Simulation summary

* LiP₄ in No. 12: r²SCAN volume per atom 20 Å³/atom
* LiHg₅ in No. 189: isotropic Eliashberg theory in PBEsol T_c (isotropic Migdal–Eliashberg) 2.5 K
* Zr₅Rh₃S in No. 193: r²SCAN volume per atom 18 Å³/atom
* YBe₂Al₂ in No. 139: PBEsol, Reuss's bound at 300 K Reuss-averaged bulk modulus at 300 K (PBEsol) 90 GPa